Calculations on C12H14CdI2N2 (space group C2/c) with r²SCAN+rVV10 shifted to the HSE06 gap yield a long-wavelength refractive index of 1.84, an electronic dielectric constant of 3.40, a refractive index at 589 nm of 1.90, a birefringence in the long-wavelength limit of 0.162, a birefringence at 589 nm of 0.181 and an Abbe number of 22.